Crystal & Symmetry & System & Functional & Remark & Result \\
\hline
ordered Mg₀.₁₂₅Zn₀.₈₇₅Se & F-43m, No. 216 & B-for-Se substitution, an ordered alloy, on the 16e site with 4 Zn neighbours at a mean 2.47 Å & r²SCAN with HSE06 band edges & the host's gap may be too narrow & transition level above valence band (+3/0) 0.82 eV; transition level below conduction band (+3/0) 1.67 eV; transition level above valence band (0/-1) 1.14 eV; transition level below conduction band (0/-1) 1.35 eV; transition level above valence band (-1/-2) 1.89 eV; transition level below conduction band (-1/-2) 0.60 eV \\
MgAl2O4 spinel & Fd-3m & interstitial K & r²SCAN with HSE06 band edges + a hydrogenic model with r²SCAN's band mass & a lower state may be missing; the host's gap may be too narrow & transition level above valence band (+1/0) 7.10 eV; transition level below conduction band (+1/0) 0.08 eV \\
o-HfO₂ & Pca2₁, No. 29 & pair made of a Sr-for-Hf substitution and a Sr-for-Hf substitution, in its lowest form at each charge & HSE06 & not checked against measurements & transition level above valence band (-1/-2) 1.15 eV; pressure coefficient of the transition level's height above the valence band (-1/-2) 10 meV/GPa; pressure coefficient of the transition level's depth below the conduction band (-1/-2) -1 meV/GPa \\
cubic La₂O₃ & - & As-for-La substitution, on the 8a site with 6 O neighbours at a mean 2.45 Å & r²SCAN with HSE06 band edges & r2SCAN misplaces the host's 4f levels; the host's gap may be too narrow & transition level above valence band (+2/0) 1.93 eV; transition level below conduction band (+2/0) 3.00 eV \\